Computed values

ωB97X-D3(BJ) gives the pre-reactive complex in the gas-phase reaction of RhF₆ with CH₃CH(CH₃)OH forming Rh(CH₃CH(CH₃)O)F₅ and HF (quartet electronic state) a length of the Rh–F bond that is cleaved in the reaction of 2.02 Å, a Rh-F MBO (bond broken on reaction) of 0.41, a length of the H–O bond that is cleaved in the reaction of 1.22 Å, a H-O MBO (bond broken on reaction) of 0.50, a distance between the Rh and O atoms that become bonded in the reaction of 3.70 Å and a Mayer bond order of the Rh–O bond formed in the reaction of 0.00.
ωB97X-D3(BJ) gives the transition state for the gas-phase ligand-exchange reaction RhF₆ + SiCl₄ → RhClF₅ + SiCl₃F (quartet path, step 2 of 2) a length of the Rh–F bond that is cleaved in the reaction of 2.67 Å, a Rh-F MBO (bond broken on reaction) of 0.10, a length of the Si–Cl bond that is cleaved in the reaction of 4.50 Å, a Si-Cl MBO (bond broken on reaction) of 0.00, a distance between the Rh and Cl atoms that become bonded in the reaction of 3.10 Å and a Mayer bond order of the Rh–Cl bond formed in the reaction of 0.18.